Within hybrid DFT (HSE06), the (101̄0) face of In3 Ir2 Mg3 Rh1 in P6̄2m (6.6 Å thick film) is found to have a calculated band gap of 0.00 eV.

Au7 Ba2 Bi1 in P4̄m2 was studied in DFT (PBEsol), where its density of states within about 0.4 eV of the Fermi energy equals 0.348 states/eV per atom.

Ba1 Hf1 S3 in R3̄c was studied in DFT (PBEsol) (remark: without LO-TO splitting), where its highest-frequency Γ mode without LO–TO splitting equals 443 cm⁻¹.

Ba1 F2 Sr1 in R3̄m was studied in DFT (r2SCAN), where its density of states within about 0.2 eV of the Fermi energy equals 0.260 states/eV per atom and its mean Fermi speed equals 2.902 10⁵ m/s.

The (101̄1) face of Au1 Pd8 Sn6 in R3̄ (12.4 Å thick film) was studied in DFT (PBEsol), where its workfunction equals 4.54 eV.

Within MACE-MPA-0 (machine-learned potential), the (101̄0) face of Co1 Ir2 Sc3 in P3̄m1 (3.9 Å thick film) is found to have a surface energy γ of 1.59 J m-2.

In4SbAs3Sn4S4 in R3m was studied in SevenNet-l3i5 (machine-learned potential), where its maximum zone-centre phonon frequency ω_max of the modelled cell equals 229.9 cm⁻¹ and its alloy formation enthalpy from the R3m parent compounds InSbSnS and InAsSnS equals 0.055 meV/atom.

Within r2SCAN+rVV10, the (112̄0) face of F6 Li1 Rb1 Ru1 in P312 (5.3 Å thick film) (remark: doubtful: the run may have ended in a false, metastable or unconverged electronic or spin state) is found to have an ionisation energy of 6.30 eV.

O3 Sn2 Zn1 in Pmn2₁ was studied in DFT (r2SCAN), where its V/N equals 19.0 Å³ per atom.

C1 Mo1 W1 in P3̄m1 was studied in r2SCAN+SOC, where its density of states within about 0.2 eV of the Fermi energy equals 0.464 states/eV per atom.

A neutral Co antisite on the Zr site (Co(Zr)) (14-fold site) in Co1 Sn2 Zr6 in P6̄2m (supercell size: 27 atoms, reference: pure elements) was studied in DFT (PBEsol), where its defect formation enthalpy ΔHf equals 1.61 eV.

Within DFT (r2SCAN), a neutral native La interstitial (Laᵢ) in Ag4 Ba3 La1 in P4/mmm (32-site supercell) is found to have a density of states within about 0.4 eV of the Fermi energy of 0.807 states/eV per atom.

Within WC, the (110) surface of AuAg4 in I4/m (4.5 Å film) (remark: doubtful: it includes the strain energy of another functional's geometry) is found to have a surface energy γ of 1.27 J m-2.

Substitutional Ge on the P site (Ge(P)) (site 1 of 3) in Al6 Ga2 N5 P3 in Cm (1 out of 9) was studied in hybrid DFT (HSE06), where its density of states within about 0.4 eV of the Fermi energy equals 0.064 states/eV per atom.

Within vdW-DF2, Nb1 S3 Se3 Sn2 in P3m1 is found to have a density of states within about 0.4 eV of the Fermi energy of 0.341 states/eV per atom.

Within hybrid DFT (HSE06), the (110) face of O4 V1 W1 in I4₁md (9.4 Å thick film) (remark: doubtful: it includes the strain energy of another functional's geometry) is found to have a surface energy γ of 0.79 J m-2.